Simulation summary

r2SCAN+rVV10 run on wurtzite Al0.67Sc0.33N alloyed with Y at 16.7% of the cation sites, (0001) film, +1% epitaxial strain, one Al24Sc16Y8N48 SQS supercell, single-domain state finished: clamped-ion piezoelectric constant e33 = -0.38 C/m², internal-strain part of the piezoelectric constant e33 = 3.63 C/m², clamped-ion elastic constant C33 = 318 GPa
optB86b-vdW on r2SCAN geometries run on Ru-Ti compound RuTi [Pm-3m, No. 221], Al_Ru (remark: not checked against measurements) finished: solution energy (against bulk Al and bulk Ru) = 0.98 eV
PBEsol ΔSCF on HSE06 geometries run on Al2O3 on Al0.25Ga0.75N(0001), O atom (bonded to 3 Al at 1.74 to 1.97 Å; 1.1 Å from the defect's centre; 4.7 Å into the amorphous Al2O3 from the interface at the N face (000-1) of Al0.25Ga0.75N) at an O vacancy (charge +2; 3.9 Å into the amorphous Al2O3 from the interface at the N face (000-1) of Al0.25Ga0.75N) in a stack (remark: atoms' shifts narrowly missed their lab check; one small model of the interface; the glass has partly ordered; includes a wider rearrangement of the stack; atoms move off their sites) finished: core-level O 1s binding-energy shift (relative to the same atom without the defect) = 1.15 eV, initial-state part of the O 1s shift (relative to the same atom without the defect) = 1.12 eV, final-state (screening) part of the O 1s shift (relative to the same atom without the defect) = 0.03 eV
rev-vdW-DF2 run on Si2H6 adsorbed on Si-terminated hexagonal MoSi2(10-11) (remark: this method missed its lab check on binding energies) finished: harmonic free energy of adsorption at 10 Pa (200 °C) = 0.67 eV, harmonic free energy of adsorption at 10 Pa (300 °C) = 0.88 eV, harmonic free energy of adsorption at 10 Pa (400 °C) = 1.09 eV